Computed values

| Crystal | Case | Theory | Remark | Result |
|---|---|---|---|---|
| reaction Ti(N(CH3)2)2(NH)Cl* → Ti(N(CH3)2)2(NH)* + Cl* on N/Ti-terminated TiN(100) | - | rev-vdW-DF2 | this method missed its lab check | activation energy from the adsorbed reactant 1.09 eV |
| CCH2OH* → CCHOH* + H* on Ru(0001) | - | optB88-vdW//rev-vdW-DF2 | the same calculation in rev-vdW-DF2 missed its lab check | activation energy from the adsorbed reactant 0.21 eV |
| the reaction MoO2Cl2* → MoO2Cl* + Cl* on Mo(110) precovered with 14.3 Zn per nm² | 1.12 nm² cell | r2SCAN+rVV10//rev-vdW-DF2 | the same calculation in rev-vdW-DF2 missed its lab check on clean surfaces' barriers | activation energy from the adsorbed reactant 0.18 eV; energy of the activated complex relative to the reactant in the gas phase -1.61 eV; TS energy shift, covered minus clean surface, gas-referenced 3.43 eV |
| *Al(CH3)3 → *Al(CH3)2 + *CH3 on Rh(111) (CH3 precoverage 3.0 nm⁻²) | A = 1.01 nm² | optB88-vdW//rev-vdW-DF2 | the same calculation in rev-vdW-DF2 missed its lab check on clean surfaces' barriers; the layer rearranges into a higher form than its reference, and a lower one may exist; the search may have missed a lower arrangement of the layer; only an estimate, as no saddle converged | activation energy from the adsorbed reactant 0.03 eV; energy of the activated complex relative to the reactant in the gas phase -2.28 eV; TS energy shift, covered minus clean surface, gas-referenced -0.13 eV |